## Co6TaSi4 (P-6m2)
PBEsol results
calculated band gap: 0.00 eV